First-principles data

iron(II) oxide [R-3m] | r²SCAN+U | computed energy band gap: 0.00 eV